Computed values

When an O atom (bonded to 1 In and 2 Ga at 1.80 to 2.16 Å) in a-InGaZnO (In:Ga:Zn = 1:4:1) (pristine structure from quench run 8) is calculated with r²SCAN (remark: such values missed their lab check; a learned potential made the glass), the ¹⁷O QCC (C_Q) is 5.50 MHz and the quadrupolar asymmetry parameter ηQ is 0.62.
We ran HSE06 on r2SCAN geometries on an O atom (bonded to 2 Ga and 1 Zn at 1.83 to 1.95 Å) (the 2nd highest in coupling of 4 such) in a-GaZnO (Ga:Zn = 2:1) (pristine structure from quench run 6) (remark: such values missed their lab check; a learned potential made the glass) and found that its ¹⁷O QCC (C_Q) is 5.62 MHz.
When an O atom (bonded to 1 In and 2 Ga; 3.17 Å from the defect) at interstitial H (charge -1; as H on metal; nearest metals In at 1.9 Å, In at 1.9 Å, Ga at 2.6 Å, In at 3.2 Å and Ga at 3.3 Å) in a-InGaO (In:Ga = 2:1) is calculated with r²SCAN (remark: such values missed their lab check; a learned potential made the glass; usually not the lowest form at this charge; includes a lasting rearrangement of the glass), the ¹⁷O QCC (C_Q) is 5.21 MHz and the quadrupolar asymmetry parameter ηQ is 0.68.
When an O atom (bonded to 1 Ga and 3 Zn at 1.85 to 2.08 Å) in a-InGaZnO (In:Ga:Zn = 1:3:6) (pristine structure from quench run 6) is calculated with r²SCAN (remark: such values missed their lab check; a learned potential made the glass), the ¹⁷O QCC (C_Q) is -4.02 MHz and the quadrupolar asymmetry parameter ηQ is 0.20.
When an O atom (bonded to 3 In and 1 Zn; 3.28 Å from the defect) at interstitial H (charge -1; as H on metal; nearest metals In at 1.8 Å, In at 1.9 Å, Zn at 2.9 Å, In at 3.0 Å and In at 3.2 Å) in a-InZnO (In:Zn = 2:1) is calculated with LAK on r2SCAN geometries (remark: such values missed their lab check; a learned potential made the glass; usually not the lowest form at this charge), the ¹⁷O QCC (C_Q) is 2.41 MHz.
When an O atom (bonded to 2 In and 2 Zn; to 1 In and 2 Zn without the defect; 2.71 Å from the defect) at an O vacancy holding one H (charge -1; as H on metal; the missing O was bonded to 2 In and 2 Zn; nearest metals Zn at 1.8 Å, Zn at 1.9 Å, In at 2.1 Å, In at 2.6 Å and Zn at 3.7 Å) in a-InGaZnO (In:Ga:Zn = 3:1:1) is calculated with r²SCAN (remark: such values missed their lab check; a learned potential made the glass; it may ionize in a larger cell; metals trap two of the electrons, and in HSE06 such forms are almost never as stable as charge +1), the ¹⁷O QCC (C_Q) is 4.77 MHz and the quadrupolar asymmetry parameter ηQ is 0.48.
When an O atom (bonded to 3 In and 1 Zn; 3.27 Å from the defect) at interstitial H (charge -1; as a hydroxyl; nearest metals Zn at 2.6 Å, Zn at 2.6 Å, In at 2.6 Å, In at 2.8 Å and In at 2.8 Å) in a-InGaZnO (In:Ga:Zn = 2:1:3) is calculated with r²SCAN (remark: such values missed their lab check; a learned potential made the glass; it may ionize in a larger cell; metals trap two of the electrons, and in HSE06 such forms are almost never as stable as charge +1; includes a lasting rearrangement of the glass), the ¹⁷O QCC (C_Q) is 3.13 MHz and the quadrupolar asymmetry parameter ηQ is 0.44.
We ran r²SCAN on an O atom (bonded to 1 In and 2 Zn; 2.96 Å from the defect) at an O vacancy (charge +2; the missing O was bonded to 4 In; nearest metals In at 2.6 Å, In at 2.7 Å, In at 2.7 Å, In at 2.8 Å and Zn at 3.4 Å) in a-InZnO (In:Zn = 1:1) (remark: such values missed their lab check; a learned potential made the glass; includes a lasting rearrangement of the glass; the sign means little, as η is near 1) and found that its ¹⁷O QCC (C_Q) is -3.33 MHz and its quadrupolar asymmetry parameter ηQ is 0.92.
We ran HSE06 on r2SCAN geometries on an O atom (bonded to 1 In, 1 Ga and 1 Zn; 2.47 Å from the defect) at an O vacancy with one H 2.7 Å away (charge -1; as H on metal; the missing O was bonded to 1 In and 2 Zn; the metals nearest to the vacant site are Zn at 1.2 Å, Zn at 1.8 Å, In at 2.3 Å, Ga at 2.9 Å and Ga at 2.9 Å) in amorphous InGaZnO₄ (remark: such values missed their lab check; a learned potential made the glass; metals trap two of the electrons, and in HSE06 such forms are almost never as stable as charge +1) and found that its ¹⁷O QCC (C_Q) is 4.90 MHz.
When an O atom (bonded to 3 Ga; 3.25 Å from the defect) at an O vacancy holding one H (charge -1; as H on metal; the missing O was bonded to 3 Ga; nearest metals Ga at 1.5 Å, Ga at 1.5 Å, Ga at 1.8 Å, Ga at 3.3 Å and Ga at 3.5 Å) in a-GaZnO (Ga:Zn = 5:1) is calculated with LAK on r2SCAN geometries (remark: such values missed their lab check; a learned potential made the glass; metals trap two of the electrons), the ¹⁷O QCC (C_Q) is 6.07 MHz.
When an O atom (bonded to 4 Zn; 2.66 Å from the defect) at interstitial H (charge -1; as a hydroxyl; nearest metals Zn at 2.3 Å, Zn at 2.4 Å, Zn at 2.5 Å, Zn at 2.5 Å and Zn at 2.5 Å) in a-InZnO (In:Zn = 1:3) is calculated with r²SCAN (remark: such values missed their lab check; a learned potential made the glass; it may ionize in a larger cell; metals trap two of the electrons, and in HSE06 such forms are almost never as stable as charge +1), the ¹⁷O QCC (C_Q) is 1.96 MHz and the quadrupolar asymmetry parameter ηQ is 0.15.
We ran HSE06 on r2SCAN geometries on an O atom (bonded to 4 Zn at 1.95 to 2.09 Å) in a-GaZnO (Ga:Zn = 1:5) (pristine structure from quench run 3) (remark: such values missed their lab check; a learned potential made the glass) and found that its ¹⁷O QCC (C_Q) is 3.14 MHz.